Compound, Case, Theory, Remark, Result
a-Ga-Zn-O (cation ratio Ga:Zn = 1:2), "Ga atom (bonded to 4 O; 3.80 Å from the defect) at interstitial H (charge -1; as a hydroxyl; nearest metals Ga at 2.3 Å, Zn at 2.3 Å, Zn at 2.4 Å, Zn at 2.6 Å and Zn at 2.7 Å)", LAK on r²SCAN geometries, "such values missed their lab check; a learned potential made the glass; metals trap two of the electrons, and in HSE06 such forms are almost never as stable as charge +1; includes a lasting rearrangement of the glass", ⁷¹Ga quadrupolar coupling constant C_Q 26.3 MHz
amorphous In-Ga-Zn-O (In:Ga:Zn = 1:1:2), "Ga atom (bonded to 5 O at 1.86 to 2.00 Å), defect-free, melt-quenched sample 3", HSE06 on r²SCAN geometries, "such values missed their lab check; a learned potential made the glass; the sign means little, as η is near 1", ⁷¹Ga quadrupolar coupling constant C_Q -18.3 MHz
Ga₂O₃ in the amorphous phase, "Ga atom (bonded to 4 O; 3.97 Å from the defect) at an O vacancy holding two H (charge 0; as two H on metals; the missing O was bonded to 4 Ga; nearest metals Ga at 1.8 Å, Ga at 2.1 Å, Ga at 2.2 Å, Ga at 2.3 Å and Ga at 3.2 Å)", LAK on r²SCAN geometries, such values missed their lab check; a learned potential made the glass, ⁷¹Ga quadrupolar coupling constant C_Q 10.9 MHz
amorphous In-Ga-Zn-O (In:Ga:Zn = 10:1:1), "Ga atom (bonded to 6 O; 3.51 Å from the defect) at interstitial H (charge -1; as H on metal; nearest metals In at 1.8 Å, In at 2.7 Å, In at 2.7 Å, In at 3.1 Å and In at 3.1 Å)", HSE06 on r²SCAN geometries, such values missed their lab check; a learned potential made the glass; usually not the lowest form at this charge, ⁷¹Ga quadrupolar coupling constant C_Q 23.4 MHz
amorphous InGaZnO4 of low density (5.24 g/cm³), "Ga atom (bonded to 4 O; 3.68 Å from the defect) at an O vacancy holding one H (charge -1; as H on metal; the missing O was bonded to 2 In and 1 Zn; nearest metals In at 1.6 Å, In at 1.8 Å, Zn at 2.2 Å, Zn at 2.6 Å and In at 3.4 Å)", LAK on r²SCAN geometries, "such values missed their lab check; a learned potential made the glass; metals trap two of the electrons, and in HSE06 such forms are almost never as stable as charge +1; the sign means little, as η is near 1", ⁷¹Ga quadrupolar coupling constant C_Q -7.6 MHz
a-In-Ga-O (cation ratio In:Ga = 1:5), "Ga atom (bonded to 4 O; 3.10 Å from the defect) at an O vacancy holding one H (charge -1; as H on metal; the missing O was bonded to 3 Ga; nearest metals Ga at 1.6 Å, In at 1.8 Å, Ga at 2.1 Å, Ga at 3.1 Å and Ga at 3.4 Å)", LAK on r²SCAN geometries, "such values missed their lab check; a learned potential made the glass; metals trap two of the electrons, and in HSE06 such forms are almost never as stable as charge +1; the sign means little, as η is near 1", ⁷¹Ga quadrupolar coupling constant C_Q 22.8 MHz
a-In-Ga-O (cation ratio In:Ga = 1:1), "Ga atom (bonded to 4 O; 3.38 Å from the defect) at interstitial H (charge +1; as a hydroxyl; nearest metals In at 2.7 Å, In at 2.7 Å, Ga at 2.8 Å, In at 2.8 Å and In at 2.9 Å)", LAK on r²SCAN geometries, such values missed their lab check; a learned potential made the glass; includes a lasting rearrangement of the glass, ⁷¹Ga quadrupolar coupling constant C_Q 26.2 MHz
amorphous In-Ga-Zn-O (In:Ga:Zn = 2:2:1), "Ga atom (bonded to 4 O at 1.82 to 1.89 Å), defect-free, melt-quenched sample 6", r²SCAN with semicore states, such values missed their lab check; a learned potential made the glass, ⁷¹Ga quadrupolar coupling constant C_Q 14.0 MHz
a-Ga-Zn-O (cation ratio Ga:Zn = 5:1), "Ga atom (bonded to 5 O; 3.48 Å from the defect) at interstitial H (charge -1; as a hydroxyl; nearest metals Ga at 2.3 Å, Zn at 2.4 Å, Ga at 2.5 Å, Ga at 2.6 Å and Ga at 2.7 Å)", r²SCAN, "such values missed their lab check; a learned potential made the glass; metals trap two of the electrons, and in HSE06 such forms are almost never as stable as charge +1; includes a lasting rearrangement of the glass", ⁷¹Ga quadrupolar coupling constant C_Q 12.1 MHz; asymmetry parameter of the nuclear quadrupole interaction 0.77
amorphous In-Ga oxide (In:Ga = 3:1), "Ga atom (with a share of the trapped electrons; neighbours O at 1.84, 1.90 and 1.99 Å; nearest metal In at 2.82 Å; 1.6 Å from the defect) at an O vacancy holding one H (charge -1; as H on metal; the missing O was bonded to 4 In; nearest metals Ga at 1.6 Å, In at 2.2 Å, In at 2.3 Å, In at 2.6 Å and In at 3.7 Å)", HSE06 on r²SCAN geometries, "such values missed their lab check; a learned potential made the glass; it may ionize in a larger cell; metals trap two of the electrons, and in HSE06 such forms are almost never as stable as charge +1; the sign means little, as η is near 1", ⁷¹Ga quadrupolar coupling constant C_Q 25.7 MHz; asymmetry parameter of the nuclear quadrupole interaction 0.91
amorphous Ga-Zn oxide (Ga:Zn = 1:1), "Ga atom (bonded to 4 O at 1.81 to 1.90 Å), defect-free, quenched sample 2", r²SCAN, such values missed their lab check; a learned potential made the glass, ⁷¹Ga quadrupolar coupling constant C_Q 24.5 MHz; asymmetry parameter of the nuclear quadrupole interaction 0.47
amorphous In-Ga-Zn-O (In:Ga:Zn = 1:2:1), "Ga atom (bonded to 5 O at 1.83 to 2.08 Å), defect-free, melt-quenched sample 1", r²SCAN with semicore states, such values missed their lab check; a learned potential made the glass, ⁷¹Ga quadrupolar coupling constant C_Q -19.1 MHz
amorphous In-Ga-Zn-O (In:Ga:Zn = 2:1:2), "Ga atom (bonded to 4 O; 3.90 Å from the defect) at an O vacancy (charge 0; the missing O was bonded to 1 In, 1 Ga and 2 Zn; nearest metals Zn at 1.5 Å, Ga at 1.7 Å, In at 1.9 Å, Zn at 2.6 Å and Zn at 3.6 Å)", LAK on r²SCAN geometries, such values missed their lab check; a learned potential made the glass, ⁷¹Ga quadrupolar coupling constant C_Q -7.0 MHz
amorphous In-Ga-Zn-O (In:Ga:Zn = 1:3:6), "Ga atom (bonded to 4 O; 3.57 Å from the defect) at an O vacancy holding one H (charge +1; as H on metal; the missing O was bonded to 1 In, 1 Ga and 2 Zn; nearest metals Ga at 1.9 Å, Zn at 2.0 Å, Zn at 2.4 Å, In at 2.8 Å and Zn at 3.6 Å)", LAK on r²SCAN geometries, such values missed their lab check; a learned potential made the glass, ⁷¹Ga quadrupolar coupling constant C_Q 22.8 MHz
amorphous In-Ga-Zn oxide (In:Ga:Zn = 5:1:3), "Ga atom (bonded to 4 O; 3.58 Å from the defect) at an O vacancy (charge 0; the missing O was bonded to 1 Ga and 2 Zn; nearest metals Ga at 1.6 Å, Zn at 1.7 Å, Zn at 1.8 Å, In at 3.0 Å and Ga at 3.4 Å)", HSE06 on r²SCAN geometries, such values missed their lab check; a learned potential made the glass, ⁷¹Ga quadrupolar coupling constant C_Q 17.1 MHz
amorphous In-Ga-Zn-O (In:Ga:Zn = 4:2:3), "Ga atom (bonded to 5 O; 3.45 Å from the defect) at an O vacancy holding two H (charge +2; as one H on metal and a hydroxyl; the missing O was bonded to 3 In; nearest metals In at 2.0 Å, In at 2.2 Å, In at 2.2 Å, Ga at 3.0 Å and Zn at 3.1 Å)", r²SCAN, such values missed their lab check; a learned potential made the glass, ⁷¹Ga quadrupolar coupling constant C_Q -8.6 MHz; asymmetry parameter of the nuclear quadrupole interaction 0.74
amorphous In-Ga-Zn-O (In:Ga:Zn = 3:2:1), "Ga atom (bonded to 4 O at 1.82 to 1.89 Å), defect-free, melt-quenched sample 1", HSE06 on r²SCAN geometries, such values missed their lab check; a learned potential made the glass, ⁷¹Ga quadrupolar coupling constant C_Q -12.0 MHz
a-In-Ga-O (cation ratio In:Ga = 2:1), "Ga atom (neighbours O at 1.95, 1.96, 1.97, 2.01 and 2.05 Å; H at 1.81 Å; nearest metal In at 3.12 Å; 1.81 Å from the defect) at interstitial H (charge -1; as H on metal; nearest metals Ga at 1.8 Å, In at 1.8 Å, In at 2.9 Å, Ga at 3.0 Å and Ga at 3.3 Å)", HSE06 on r²SCAN geometries, such values missed their lab check; a learned potential made the glass; usually not the lowest form at this charge, ⁷¹Ga quadrupolar coupling constant C_Q 12.8 MHz; asymmetry parameter of the nuclear quadrupole interaction 0.85
amorphous In-Ga-Zn oxide (In:Ga:Zn = 2:1:3), "Ga atom (neighbours O at 1.82, 1.85 and 1.87 Å; H at 1.59 Å; nearest metal Zn at 3.03 Å; 1.59 Å from the defect) at an O vacancy holding one H (charge -1; as H on metal; the missing O was bonded to 1 In, 1 Ga and 2 Zn; nearest metals In at 1.9 Å, Ga at 1.9 Å, Zn at 2.4 Å, Zn at 2.4 Å and Zn at 3.4 Å)", LAK on r²SCAN geometries, "such values missed their lab check; a learned potential made the glass; it may ionize in a larger cell; metals trap two of the electrons, and in HSE06 such forms are almost never as stable as charge +1", ⁷¹Ga quadrupolar coupling constant C_Q 13.6 MHz; asymmetry parameter of the nuclear quadrupole interaction 0.66
amorphous Ga-Zn oxide (Ga:Zn = 2:1), "Ga atom (bonded to 4 O at 1.78 to 1.88 Å), defect-free, quenched sample 1", HSE06 on r²SCAN geometries, such values missed their lab check; a learned potential made the glass, ⁷¹Ga quadrupolar coupling constant C_Q -19.2 MHz